TiPO3N [Ama2, No. 40] by r2SCAN+D4 => formation energy from the elements -2.37 eV per atom
KNa2AgBr4 [P4/mmm, No. 123] by r2SCAN+rVV10 => formation energy from the elements -1.45 eV per atom